DFT results

With r2SCAN+rVV10, we obtain for VCrSe₄ (P6̄m2, no. 187) a mean Bader charge (Cr) of 1.14 e, a mean Bader charge (V) of 1.36 e and a mean Bader charge (Se) of -0.62 e.
Calculations on Sn₂Ba₅As₆ (Pbam, no. 55) with r2SCAN+rVV10 yield a mean Bader charge (Ba) of 1.33 e, a mean Bader charge (Sn) of 0.59 e and a mean Bader charge (As) of -1.30 e.
With DFT (r2SCAN), we obtain for Pd₂Fe₂ZrHf₂As₄ (Pm, no. 6) a mean Bader charge (Hf) of 1.68 e, a mean Bader charge (Zr) of 1.58 e, a mean Bader charge (Fe) of 0.12 e, a mean Bader charge (Pd) of -0.52 e and a mean Bader charge (As) of -1.04 e.
With DFT (r2SCAN), we obtain for La8NiRh5 (I-4) a mean Bader charge (La) of 1.21 e, a mean Bader charge (Ni) of -1.38 e and a mean Bader charge (Rh) of -1.67 e.
Calculations on AgYbGe (P6̄2m, no. 189) with DFT (r2SCAN) yield a mean Bader charge (Yb) of 1.45 e, a mean Bader charge (Ag) of -0.43 e and a mean Bader charge (Ge) of -1.02 e.
With DFT (r2SCAN), we obtain for AuRh₂Zr (P4/mmm, no. 123) a mean Bader charge (Zr) of 1.80 e, a mean Bader charge (Rh) of -0.53 e and a mean Bader charge (Au) of -0.74 e.
Calculations on Sn₃Sr₄O₁₀ (I4/mmm, no. 139) with DFT (r2SCAN) yield a mean Bader charge (Sr) of 1.62 e, a mean Bader charge (Sn) of 2.61 e and a mean Bader charge (O) of -1.43 e.
With r2SCAN+rVV10, we obtain for C₈H₁₇N₃O₅ (P2₁, no. 4) a mean Bader charge (C) of 0.73 e, a mean Bader charge (H) of 0.26 e, a mean Bader charge (O) of -1.28 e and a mean Bader charge (N) of -1.28 e.
Calculations on PdMgNa₂H₆ (P4/mmm, no. 123) with DFT (r2SCAN) yield a mean Bader charge (Na) of 0.87 e, a mean Bader charge (Mg) of 1.64 e, a mean Bader charge (Pd) of -0.06 e and a mean Bader charge (H) of -0.55 e.
Calculations on Cd₂BaSbP (P3m1, no. 156) with r2SCAN+rVV10 yield a mean Bader charge (Ba) of 1.33 e, a mean Bader charge (Cd) of 0.44 e, a mean Bader charge (Sb) of -0.97 e and a mean Bader charge (P) of -1.23 e.
With DFT (r2SCAN), we obtain for AlZn₃Cu₄Y₂ (P4̄m2, no. 115) a mean Bader charge (Y) of 1.74 e, a mean Bader charge (Cu) of -0.87 e, a mean Bader charge (Zn) of -0.37 e and a mean Bader charge (Al) of 1.13 e.
Calculations on InRh₂Ge (Pmmn, no. 59) with DFT (r2SCAN) yield a mean Bader charge (Rh) of -0.56 e, a mean Bader charge (In) of 0.63 e and a mean Bader charge (Ge) of 0.49 e.